PET-OMat-S (machine-learned potential) run on intermetallic Ca2NiPd [Fm-3m] finished: shear modulus (VRH average) = 17.68 GPa, polycrystalline Young's modulus (Hill) = 47.72 GPa, stiffness matrix element C11 = 65.94 GPa, stiffness matrix element C12 = 46.45 GPa, stiffness matrix element C44 = 26.32 GPa, Poisson's ratio (Voigt–Reuss–Hill average) = 0.350
rMGGAC run on TlTeS [Cmcm], P = 4.5 GPa (remark: doubtful) finished: density of states within about 0.2 eV of the Fermi energy = 0.298 states/eV per atom